Simulation summary

At the HSE06 level, C15 LaIr2 shows a formation enthalpy of -0.79 eV atom⁻¹. At the r2SCAN level, ZrCu2Sn (P63/mmc) shows a formation enthalpy of -0.31 eV atom⁻¹. At the mBEEF level, BaSr3Mg2As3P (No. 8) shows a formation enthalpy of -1.19 eV atom⁻¹. According to SCAN, TiIrPt2 (P4/mmm) has a formation enthalpy of -0.99 eV atom⁻¹. According to HSE06+D3(BJ), CuH2N (No. 113) (remark: doubtful: it relaxed to a cell whose proportions differ from the given one's by over 8%) has a formation enthalpy of 0.14 eV atom⁻¹. At the r²SCAN+rVV10 level, Zr4FePd (No. 123) shows a formation enthalpy of -0.24 eV atom⁻¹. At the r2SCAN level, HfZr2VN4 (Pmmm) (remark: doubtful: it includes the strain energy of another functional's geometry) shows a formation enthalpy of -1.79 eV atom⁻¹. At the r2SCAN level, SnGeSi2O8 (C2/m) shows a formation enthalpy of -2.30 eV atom⁻¹.